Computed values

rutile GeO₂ (P4₂/mnm, tetragonal), Ti on the Ge site (Ti_Ge), charge-state-specific ground-state geometry by r2SCAN (remark: not checked against measurements) -> lowest principal value of the force dipole tensor at defect charge q = 0 (positive when it dilates the crystal) 4.2 eV, intermediate eigenvalue of the elastic dipole tensor in charge state 0 (positive for lattice expansion) 5.8 eV, P1 in the 0 charge state (elastic dipole principal values ordered P1 ≥ P2 ≥ P3, positive for dilatation of the crystal) 6.8 eV
monoclinic ZrO₂, vacancy–Si complex (V_O–Si_Zr), charge-state-specific ground-state geometry by HSE06 (remark: the supercell may bias an open shell's anisotropy; not checked against measurements) -> lowest eigenvalue of the elastic dipole tensor in charge state -1, with the Fermi level at the VBM (positive for lattice expansion) -1.9 eV, P2 (principal elastic dipole components ordered P1 ≤ P2 ≤ P3, positive = expansive), q = -1, EF = E_VBM 1.4 eV, P_max(q = -1, EF = E_VBM), largest eigenvalue of the elastic dipole tensor (positive = expansion) 8.0 eV
monoclinic HfO₂ (P2₁/c, monoclinic), B at an interstitial site (Bᵢ), charge-state-specific ground-state geometry by r2SCAN (remark: not checked against measurements) -> lowest eigenvalue of the elastic dipole tensor in charge state -1, with the Fermi level at the VBM (positive for lattice expansion) 0.2 eV, P2 (principal elastic dipole components ordered P1 ≤ P2 ≤ P3, positive = expansive), q = -1, EF = E_VBM 7.9 eV, P_max(q = -1, EF = E_VBM), largest eigenvalue of the elastic dipole tensor (positive = expansion) 16.0 eV
beta-Si₃N₄ (P6₃/m, hexagonal), Ga on the Si site (Ga_Si), charge-state-specific ground-state geometry by DD-r²SCAN (remark: the supercell may bias an open shell's anisotropy; not checked against measurements) -> lowest principal value of the force dipole tensor at defect charge q = 0 (positive when it dilates the crystal) 8.3 eV, intermediate eigenvalue of the elastic dipole tensor in charge state 0 (positive for lattice expansion) 10.6 eV, P1 in the 0 charge state (elastic dipole principal values ordered P1 ≥ P2 ≥ P3, positive for dilatation of the crystal) 14.9 eV
wurtzite GaN (P63mc), Ca on Ga's site, in its lowest form at each charge by HSE06 (remark: not checked against measurements) -> lowest principal value of the force dipole tensor at defect charge q = 0 (positive when it dilates the crystal) 12.2 eV, intermediate eigenvalue of the elastic dipole tensor in charge state 0 (positive for lattice expansion) 14.9 eV, P1 in the 0 charge state (elastic dipole principal values ordered P1 ≥ P2 ≥ P3, positive for dilatation of the crystal) 15.2 eV
AlN, Ru at an interstitial site (Ruᵢ), in the energetically most favorable arrangement on its migration route by r2SCAN (remark: a rival form or path lies close; not checked against measurements) -> lowest eigenvalue of the elastic dipole tensor in charge state +2, with the Fermi level at the VBM (positive for lattice expansion) 12.6 eV, P2 (principal elastic dipole components ordered P1 ≤ P2 ≤ P3, positive = expansive), q = +2, EF = E_VBM 12.6 eV, P_max(q = +2, EF = E_VBM), largest eigenvalue of the elastic dipole tensor (positive = expansion) 20.3 eV
CuAu-type In₀.₅Ga₀.₅As, Ga-on-As antisite (Ga_As), ordered alloy, ground-state structure in each charge state by r2SCAN (remark: not checked against measurements) -> lowest eigenvalue of the elastic dipole tensor in charge state -1, with the Fermi level at the VBM (positive for lattice expansion) -4.1 eV, P2 (principal elastic dipole components ordered P1 ≤ P2 ≤ P3, positive = expansive), q = -1, EF = E_VBM 2.9 eV, P_max(q = -1, EF = E_VBM), largest eigenvalue of the elastic dipole tensor (positive = expansion) 5.0 eV
diamond cubic Si (Fd-3m), Al on Si's site next to N on Si's site, in its lowest form at each charge by r2SCAN -> lowest eigenvalue of the elastic dipole tensor in charge state -1, with the Fermi level at the VBM (positive for lattice expansion) -14.0 eV, P2 (principal elastic dipole components ordered P1 ≤ P2 ≤ P3, positive = expansive), q = -1, EF = E_VBM -13.3 eV, P_max(q = -1, EF = E_VBM), largest eigenvalue of the elastic dipole tensor (positive = expansion) 1.5 eV
bixbyite In₂O₃, N on the O site (N_O), charge-state-specific ground-state geometry by DD-r²SCAN (remark: not checked against measurements) -> lowest eigenvalue of the elastic dipole tensor in charge state -1, with the Fermi level at the VBM (positive for lattice expansion) 3.6 eV, P2 (principal elastic dipole components ordered P1 ≤ P2 ≤ P3, positive = expansive), q = -1, EF = E_VBM 3.9 eV, P_max(q = -1, EF = E_VBM), largest eigenvalue of the elastic dipole tensor (positive = expansion) 4.1 eV
C (Fd3̄m, cubic), Cr at an interstitial site (Crᵢ), in the energetically most favorable arrangement on its migration route by PBEsol (remark: a rival form or path lies close; the same calculation in r2SCAN missed its lab check) -> lowest principal value of the force dipole tensor at defect charge q = 0 (positive when it dilates the crystal) 24.1 eV, intermediate eigenvalue of the elastic dipole tensor in charge state 0 (positive for lattice expansion) 46.8 eV, P1 in the 0 charge state (elastic dipole principal values ordered P1 ≥ P2 ≥ P3, positive for dilatation of the crystal) 72.5 eV
hexagonal La2O3 (P-3m1), vacancy of La next to a vacancy of O, in its lowest form at each charge by DD-r²SCAN (remark: the pair may not be bound; not checked against measurements) -> lowest eigenvalue of the elastic dipole tensor in charge state -3, with the Fermi level at the VBM (positive for lattice expansion) 9.3 eV, P2 (principal elastic dipole components ordered P1 ≤ P2 ≤ P3, positive = expansive), q = -3, EF = E_VBM 16.0 eV, P_max(q = -3, EF = E_VBM), largest eigenvalue of the elastic dipole tensor (positive = expansion) 18.0 eV
4H-SiC (P6₃mc, hexagonal), O at an interstitial site (Oᵢ), in the energetically most favorable arrangement on its migration route by r2SCAN (remark: unreliable, as a carrier is only weakly bound; not checked against measurements) -> lowest eigenvalue of the elastic dipole tensor in charge state -2, with the Fermi level at the VBM (positive for lattice expansion) 10.8 eV, P2 (principal elastic dipole components ordered P1 ≤ P2 ≤ P3, positive = expansive), q = -2, EF = E_VBM 10.8 eV, P_max(q = -2, EF = E_VBM), largest eigenvalue of the elastic dipole tensor (positive = expansion) 21.9 eV
ordered Hf₀.₅Zr₀.₅O₂ (Pc, monoclinic), Zn at an interstitial site (Znᵢ), atomically ordered alloy, minimum-energy site along the migration pathway by HSE06 (remark: a rival form or path lies close; not checked against measurements) -> lowest principal value of the force dipole tensor at defect charge q = 0 (positive when it dilates the crystal) 11.6 eV, intermediate eigenvalue of the elastic dipole tensor in charge state 0 (positive for lattice expansion) 17.7 eV, P1 in the 0 charge state (elastic dipole principal values ordered P1 ≥ P2 ≥ P3, positive for dilatation of the crystal) 19.3 eV
diamond-cubic Ge (Fd-3m), Cr on Ge's site, in its lowest form at each charge by DD-r²SCAN -> lowest eigenvalue of the elastic dipole tensor in charge state -1, with the Fermi level at the VBM (positive for lattice expansion) -1.6 eV, P2 (principal elastic dipole components ordered P1 ≤ P2 ≤ P3, positive = expansive), q = -1, EF = E_VBM -0.7 eV, P_max(q = -1, EF = E_VBM), largest eigenvalue of the elastic dipole tensor (positive = expansion) 7.2 eV
wurtzite BeO, As at an interstitial site (Asᵢ), in the energetically most favorable arrangement on its migration route by r2SCAN (remark: a rival form or path lies close; not checked against measurements) -> lowest eigenvalue of the elastic dipole tensor in charge state -1, with the Fermi level at the VBM (positive for lattice expansion) 29.5 eV, P2 (principal elastic dipole components ordered P1 ≤ P2 ≤ P3, positive = expansive), q = -1, EF = E_VBM 44.3 eV, P_max(q = -1, EF = E_VBM), largest eigenvalue of the elastic dipole tensor (positive = expansion) 46.5 eV
rutile SnO₂ (P4₂/mnm, tetragonal), vacancy–Cl complex (V_O–Cl_O), in the energetically most favorable arrangement on its migration route by PBEsol (remark: a rival form or path lies close; not checked against measurements) -> lowest eigenvalue of the elastic dipole tensor in charge state +3, with the Fermi level at the VBM (positive for lattice expansion) 8.3 eV, P2 (principal elastic dipole components ordered P1 ≤ P2 ≤ P3, positive = expansive), q = +3, EF = E_VBM 14.3 eV, P_max(q = +3, EF = E_VBM), largest eigenvalue of the elastic dipole tensor (positive = expansion) 20.1 eV